DFT results

A 2D slab of GeSb$_2$Se$_4$ (uniaxial ΔL/L$_0$ = -2% along the in-plane direction orthogonal to a shortest lattice vector) was studied in DFT (PBE) (remark: doubtful), where its ionization potential equals 4.8 eV.
A 2D slab of ordered W$_{0.5}$Mo$_{0.5}$Se$_2$ (+2% in-plane biaxial strain) was studied in PBE+SOC, where its ionization potential equals 5.2 eV.
Within HSE06@PBE, a sheet of LaOBiS2 is found to have an ionization potential of 5.5 eV.
Within HSE03, a 2D slab of ordered In$_{0.75}$Ga$_{0.25}$S (remark: doubtful) is found to have an ionization potential of 6.8 eV.
A 2D slab of ordered InTe$_{0.25}$S$_{0.25}$Se$_{0.5}$ was studied in r2SCAN meta-GGA (remark: doubtful), where its ionization potential equals 6.0 eV.
An atomically thin sheet of Ga₃TeSeS (in-plane strain: +3%, biaxial) was studied in PBE0@PBE, where its ionization potential equals 6.3 eV.
A 2D slab of ordered W$_{0.5}$Mo$_{0.5}$S$_2$ (+4% in-plane biaxial strain) was studied in optB88-vdW, where its ionization potential equals 5.9 eV.
Within DFT (PBEsol), a 2D slab of Sn$_3$ZnO$_4$ (+1.5% in-plane biaxial strain) (remark: doubtful) is found to have an ionization potential of 5.3 eV.
Within HSE06 hybrid DFT, a 2D slab of ordered Zr$_{0.5}$Ti$_{0.5}$S$_3$ (+3% in-plane biaxial strain) (remark: doubtful) is found to have an ionization potential of 6.5 eV.
Within SCAN, a sheet of Sb2S3 is found to have an ionization potential of 6.1 eV.
A sheet of GaSe (+0.5% uniaxial strain along a shortest lattice vector) was studied in HSE06@PBE, where its ionization potential equals 6.3 eV.
Within DFT (PBEsol), a 2D slab of tin monoxide (+4% in-plane biaxial strain) is found to have an ionization potential of 5.3 eV.
A 2D slab of lead(II) bromide (+2.4% in-plane biaxial strain) was studied in DFT (PBEsol), where its ionization potential equals 6.9 eV.
Within DFT (PBEsol), a 2D slab of BaSb$_2$Te$_4$ (at the lattice parameters of PbSb$_2$Te$_4$) is found to have an ionization potential of 5.2 eV.
A 2D slab of PbSnO$_2$ (+4% in-plane biaxial strain) was studied in WC (remark: doubtful), where its ionization potential equals 5.4 eV.
Within PW91, a 2D slab of SnBiInSe$_4$ (remark: doubtful) is found to have an ionization potential of 5.8 eV.